First-principles data

a CsCl-type NiAl bicrystal with Ru-for-Al substitution at its Σ5 (210)[001] symmetric tilt boundary (1.36 at/nm² of solute) was studied in r2SCAN + Landauer transport (remark: this method missed its lab check on pure metals' clean boundaries; may not be converged), where its ΔRA relative to the clean boundary equals 0.146 fΩ m², its ASR (area-specific resistance) equals 0.964 fΩ m², its mean electron reflection probability equals 49.5 % and its Landauer conductance divided by cross-sectional area equals 0.5136 ×10¹⁵ S/m².

Co substituting for Si at the Σ9 (221)[1-10] symmetric tilt grain boundary of fluorite CoSi2 (0.79 at/nm² of solute) was studied in r2SCAN + Landauer transport (remark: this method missed its lab check on pure metals' clean boundaries; a lower, rearranged form isn't counted; what a magnetic solute adds depends strongly on the functional; the functionals differ on the solute's moment; may not be converged), where its ΔRA relative to the clean boundary equals 0.78 fΩ m², its ASR (area-specific resistance) equals 2.77 fΩ m², its mean electron reflection probability equals 69.2 % and its Landauer conductance divided by cross-sectional area equals 0.2502 ×10¹⁵ S/m².

Within LAK + Landauer transport, Ni at the Σ5 symmetric tilt GB in bcc Mo with boundary plane (210) and tilt axis [001] (taking the place of molybdenum atoms, 1.13 solute atoms per square nanometre) (remark: the same calculation in r2SCAN missed its lab check on pure metals' clean boundaries; may not be converged) is found to have a ΔRA relative to the clean boundary of -0.030 fΩ m², an ASR (area-specific resistance) of 0.961 fΩ m², a mean electron reflection probability of 52.9 % and a Landauer conductance divided by cross-sectional area of 0.5498 ×10¹⁵ S/m².

Within PBEsol + Landauer transport, Mn solute at the fcc Cu Σ3 (112)[1-10] STGB (taking the place of copper atoms, 6.39 solute atoms per square nanometre) (remark: the same calculation in r2SCAN missed its lab check on pure metals' clean boundaries; what a magnetic solute adds depends strongly on the functional; may not be converged) is found to have a ΔRA relative to the clean boundary of 0.236 fΩ m², an ASR (area-specific resistance) of 0.341 fΩ m², a mean electron reflection probability of 27.8 % and a Landauer conductance divided by cross-sectional area of 0.8154 ×10¹⁵ S/m².

Within LAK + Landauer transport, Ag at the Σ3 (112)[1-10] symmetric tilt grain boundary in fcc Ir (substituting for Ir, 1.38 solute atoms per nm²) (remark: the same calculation in r2SCAN missed its lab check on pure metals' clean boundaries; may not be converged) is found to have a ΔRA relative to the clean boundary of 0.010 fΩ m², an ASR (area-specific resistance) of 0.613 fΩ m², a mean electron reflection probability of 54.6 % and a Landauer conductance divided by cross-sectional area of 0.8905 ×10¹⁵ S/m².

Within r2SCAN + Landauer transport, Mo substituting for Al at the Σ3 (111)[1-10] symmetric tilt grain boundary in CsCl-type RuAl (3.24 solute atoms per nm²) (remark: this method missed its lab check on pure metals' clean boundaries; the solute hardly binds there; the solute's site lies off the boundary plane; the functionals differ widely on the added resistance; may not be converged) is found to have a ΔRA relative to the clean boundary of 0.040 fΩ m², an ASR (area-specific resistance) of 1.55 fΩ m², a mean electron reflection probability of 68.2 % and a Landauer conductance divided by cross-sectional area of 0.4406 ×10¹⁵ S/m².

Cu at the Σ5 symmetric tilt GB in bcc W with boundary plane (310) and tilt axis [001] (taking the place of tungsten atoms, 1.26 solute atoms per square nanometre) was studied in r2SCAN + Landauer transport (remark: this method missed its lab check on pure metals' clean boundaries; may not be converged), where its ΔRA relative to the clean boundary equals 0.15 fΩ m², its ASR (area-specific resistance) equals 1.29 fΩ m², its mean electron reflection probability equals 52.9 % and its Landauer conductance divided by cross-sectional area equals 0.4102 ×10¹⁵ S/m².